DFT results

adsorbed NH3 on Mo(321); RPBE//rev-vdW-DF2 (remark: the same calculation in rev-vdW-DF2 missed its lab check); adsorption energy E_ads (negative = bound) -0.76 eV
InGaZnO4 [P2/m, no. 10], N_i, Ga and Zn ordered in rows, charge +2, spin 1/2, about Cs symmetry, nucleus: Ga with 5 O at 1.83 to 2.09 Å, 2.47 Å from the atom with the most spin; PBEsol on HSE06 geometries (remark: the sign means little, as η is near 1); ⁶⁹Ga nuclear quadrupole coupling eQV_zz/h -34.1 MHz
gas-phase reaction InMe2(NHtBu) → InMe2 + NHtBu; PBE0-D3(BJ) (remark: not checked against measurements); bond-breaking enthalpy at 298 K 280.1 kJ mol⁻¹; entropy of reaction, ΔS_rxn (T = 298 K, P = 1 bar) 193 J/(mol K)
clean Si(100)-p(2×2) surface with asymmetric dimers, surface Si atom (bonded to 3 Si, and to Si of the adsorbate; 0.3 Å below the adsorbate-free surface's top heavy atom) beside reacted Si2Cl6 (split into Cl5Si2 (on Si) and Cl (on Si)), coverage 0.85 × 10¹⁴ cm⁻²; PBEsol ΔSCF on r²SCAN+rVV10 geometries (remark: its lab check passed, but had no case like this; other products may be lower); Si 2p3/2 core-level binding energy (CLBE, from the surface's pre-adsorption vacuum level, aligned to one measured peak) 104.60 eV; binding energy offset of the silicon 2p3/2 photoemission peak from the substrate's own peak 0.26 eV
atomic Br adsorbed on hydroxylated monoclinic HfO2(-111), with 2.3 terminal OH and 2.3 bridging OH per nm², coverage 0.76 per nm²; r²SCAN+rVV10; distortion energy of the surface on adsorption 0.25 eV; adsorbate-slab interaction energy, excluding deformation energies -1.33 eV; non-local dispersion part of the adsorption energy -0.20 eV; change in vibrational zero-point energy (ZPE) due to adsorption 0.02 eV; ω_max of the adsorbate (harmonic) 127 cm-1
N(CH3)2 adsorbed on Hf/N-terminated HfN(100); RPBE//rev-vdW-DF2 (remark: the same calculation in rev-vdW-DF2 missed its lab check; the program warned about an electronic state); ΔEf (vs. CH4(g), NH3(g), H2(g)) 1.51 eV
bare TiN(100) against amorphous SiO2 terminated by 4.1 OH per nm², initial uptake of (1-ethyl-1,4-cyclohexadiene)(ethylbenzene)ruthenium after the inhibitor acetylacetone (enol) (100 Pa; a full layer wherever it stays), partial pressure of the precursor: 10 Pa; transition-state theory on optB88-vdW//r²SCAN+rVV10 (no better than guessing on published processes) (remark: r2SCAN+rVV10 missed its lab check on sticking probabilities; first steps on ideal surfaces, not a film's selectivity; one patch of a glass that a learned potential made; the reference surface relaxed to a lower form; the slab has a lower form; this approach missed its lab check on selectivity; uptake on SiO2 is rough; uptake on TiN(100) may be too low); log10 of the uptake rate on TiN(100) over that on SiO2 at 150 °C -56.8
polar orthorhombic (Pca21) ZrO2 with Mg on 3.12% of the cation sites and compensating vacancies on 1.56% of the O sites, (111) film at -3% biaxial strain, one quasi-random Zr31MgO63 cell, single domain, axis 1 the long one and 3 along the polarization as counted from fluorite; r²SCAN+rVV10 (remark: not checked against measurements); stiffness tensor element c11 421 GPa; stiffness tensor element c22 394 GPa; stiffness tensor element c33 364 GPa; stiffness tensor element c23 131 GPa; stiffness tensor element c13 138 GPa; stiffness tensor element c12 181 GPa
gas-phase reaction TiEtCl3 → TiCl3 + Et; ωB97M(2)//PBE0-D3(BJ); bond-breaking enthalpy at 298 K 213.7 kJ mol⁻¹
(101) surface of α-cristobalite SiO2 with a single-silanol density of 4.9 nm⁻², surface O atom (bonded to H and Si, and to Al of the adsorbate; 0.1 Å above the adsorbate-free surface's top heavy atom) beside intact adsorbed AlMe2(OiPr), coverage 0.61 × 10¹⁴ cm⁻²; r²SCAN ΔSCF on r²SCAN+rVV10 geometries (remark: its lab check passed, but had no case like this); O 1s core-level binding energy (CLBE, from the surface's pre-adsorption vacuum level, aligned to one measured peak) 539.93 eV; binding energy offset of the oxygen 1s photoemission peak from the substrate's own peak 1.96 eV; initial-state contribution to the O 1s core-level shift relative to the substrate peak 1.63 eV; relaxation contribution to the O 1s chemical shift with respect to the substrate peak 0.33 eV
amorphous In-Ga-Zn oxide (In:Ga:Zn = 5:1:3), In atom (bonded to 5 O; to 6 O without the defect; 2.62 Å from the defect) at interstitial H (charge -1; as a hydroxyl; nearest metals Zn at 2.4 Å, In at 2.5 Å, In at 2.6 Å, In at 2.9 Å and In at 3.1 Å); r2SCAN (remark: such values missed their lab check, which had only other elements; a learned potential made the glass; it may ionize in a larger cell; metals trap two of the electrons, and in HSE06 such forms are almost never as stable as charge +1; includes a lasting rearrangement of the glass); ¹¹⁵In quadrupolar coupling constant C_Q 139 MHz; asymmetry parameter η of the electric field gradient tensor 0.73
Ru(0001) (clean surface), C atom (bonded to 3 H and C) of intact adsorbed Pt(MeCp)Me3, coverage 0.99 × 10¹⁴ cm⁻²; RPBE ΔSCF on r²SCAN+rVV10 geometries (remark: not checked against measurements; partly dissociated, with a bond stretched by over 18%; at best metastable, as a reacted form is lower); core-level C 1s binding-energy shift (relative to C bonded to 3 H and C in gaseous Pt(MeCp)Me3, after adding the adsorbate-free surface's work function) -0.89 eV